Computed values

Calculations on a slab of hexagonal wurtzite AlN(0001) in contact on both sides with the (0001) surface of short-circuited ruthenium electrodes (8 cation planes thick, hcp Ru strained to fit the film, abrupt single-domain model, with 1/3 N removed for each outermost cation at its top interface, polarized away from the top interface) with TASK on r2SCAN+rVV10 geometries (remark: the same calculation in HSE06 missed its lab check) yield an electron barrier height for polarization directed away from the interface of 3.15 eV, an n-type Schottky barrier with polarisation pointing towards the interface of 3.99 eV, a hole barrier Φ_h at the interface with negative bound polarization charge of 2.88 eV and a hole barrier height for polarization directed toward the interface of 2.04 eV.
Calculations on IrCp(CO)2 adsorbed on Ir(211) precovered with 7.7 NH per nm² (A = 1.82 nm²) with RPBE//rev-vdW-DF2 (remark: the same calculation in rev-vdW-DF2 missed its lab check on clean surfaces) yield a chemisorption or physisorption energy (negative if bound) of -0.18 eV.
With rev-vdW-DF2 on r2SCAN+rVV10 geometries, we obtain for one S atom on free-standing monolayer h-BN with a four-atom hole (one B and its three neighbours) (remark: r2SCAN+rVV10 missed the one such barrier measured; bonds of the sheet break open; partly strain, at r2SCAN+rVV10's lattice constant) an energy of the membrane-crossing transition state relative to the separated atom and sheet of -4.81 eV and a transition-state energy for passing through, relative to an adatom on the pristine sheet of -3.83 eV.
Calculations on an O atom (of a hydroxyl; neighbours Ga at 1.93 Å (which has 3 O), In at 2.27 Å (6 O), Zn at 2.28 Å (5 O); H at 1.004 Å; 1.0 Å from the defect) at interstitial H (charge -1; as a hydroxyl; nearest metals Zn at 2.5 Å, In at 2.6 Å, In at 2.6 Å, Ga at 2.6 Å and In at 2.9 Å) in amorphous In-Ga-Zn oxide (In:Ga:Zn = 3:1:1) with HSE06 ΔSCF on r2SCAN geometries (remark: a learned potential made the glass; metals trap two of the electrons, and in HSE06 such forms are almost never as stable as charge +1; includes a lasting rearrangement of the glass; without the cell's charged background, about 0.2 eV higher per unit of positive charge) yield a ΔBE(O 1s) relative to the O mean in the defect-free film of 0.80 eV.
Calculations on the adsorbed product of the step O-H* + GaMe3 → O-GaMe2* + CH4 on hydroxylated α-Al2O3(0001) termination with 15.3 μ-OH/nm² (adsorbed at a surface density of 0.73 × 10¹⁴ per cm²) with r2SCAN on r2SCAN+rVV10 geometries (remark: the product may have lower forms) yield a change in vacuum level on adsorption (after minus before) of 0.55 eV.
With PW6B95-D3(BJ)//ωB97X-D3(BJ), we obtain for the gas-phase Mo(CH3)F5···Al(CH3)3 adduct formed prior to ligand exchange to Mo(CH3)2F4 and Al(CH3)2F (spin-zero state) (remark: not checked against measurements) a ΔH(298 K) relative to separated reactants of -45.6 kJ mol⁻¹.
Calculations on the H_i–Si_C pair in 4H-silicon carbide (global-minimum configuration found for each charge state) with HSE06 hybrid DFT (remark: not checked against measurements) yield a variation in defect formation energy with Fermi level at the top of the valence band, charge state -1, isotropic volume change of -1.5% of 400 meV, a variation in defect formation energy with Fermi level at the top of the valence band, charge state -1, isotropic volume change of +1.5% of -391 meV, a change in defect formation energy at -2% biaxial strain in the (001) plane for charge state -1, with the Fermi level at the VBM of 833 meV, a change in defect formation energy at +2% biaxial strain in the (001) plane for charge state -1, with the Fermi level at the VBM of -984 meV, a ΔE_form (-1% strain, uniaxial stress ∥ [100], q = -1, E_F at VBM, most stable orientation) of 107 meV and a ΔE_form (+1% strain, uniaxial stress ∥ [100], q = -1, E_F at VBM, most stable orientation) of -220 meV.
Calculations on the Sc_Hf–La_Hf pair in monoclinic hafnia in P2_1/c, no. 14 (charge -1, spin 1/2, about C1 symmetry, nucleus: Hf with 7 O at 2.01 to 2.32 Å, 2.07 Å from the atom with the most spin) with HSE06 hybrid DFT (remark: this charge is never the stable one; the isotropic part lacks core polarization) yield a ¹⁷⁷Hf principal hyperfine coupling constant (smallest in magnitude) of -22.5 MHz, a ¹⁷⁷Hf A-tensor eigenvalue of intermediate magnitude of -23.6 MHz and a ¹⁷⁷Hf HFC principal value A_ii (greatest in magnitude) of -25.5 MHz.